{"formula": "GaN (P63mc) with Ti on 2.78% of the Ga sites (1.2×10²¹ cm⁻³)", "case": "periodic array of neutral dopants, at the undoped r2SCAN lattice, site symmetry m, no spin-orbit coupling", "xc": "r2SCAN meta-GGA", "remark": "not checked against measurements", "calculated band gap of the undoped host [eV]": 2.327}
{"formula": "Mo", "sg": "Im-3m, No. 229", "case": "S atom adsorption on the (110) surface, (5 4 -1) vicinal without reconstruction, 11.5 Å wide terraces separated by steps running along [1-11], step-bound S with bonds to 2 edge Mo and 1 terrace Mo, S–S spacing 8.1 Å along the step", "xc": "DFT (PBEsol)", "remark": "not checked against measurements", "energy relative to its best terrace site [eV]": 0.12}
{"formula": "a-InZnO (In:Zn = 2:1)", "case": "O atom (of a hydroxyl; neighbours Zn at 1.99 Å (which has 4 O), In at 2.30 Å (6 O), In at 2.46 Å (6 O); H at 0.983 Å; 0.98 Å from the defect) at interstitial H (charge +1; as a hydroxyl; nearest metals Zn at 2.4 Å, Zn at 2.6 Å, In at 2.7 Å, In at 2.9 Å and In at 2.9 Å)", "xc": "LAK with a full core hole on r²SCAN geometries", "remark": "such values missed their lab check; a learned potential made the glass", "shift of the onset of the O K-edge absorption (relative to the same atom without the defect) [eV]": 2.34, "shift of the centroid of the O K-edge absorption (relative to the same atom without the defect) [eV]": 0.89}
{"formula": "a-InGaO (In:Ga = 1:5)", "case": "O atom (bonded to 1 In and 2 Ga at 1.84 to 2.24 Å), quenched structure 8, no defects", "xc": "r2SCAN meta-GGA", "remark": "such values missed their lab check; a learned potential made the glass", "quadrupole coupling C_Q of ¹⁷O [MHz]": 5.53, "field-gradient asymmetry η": 0.15}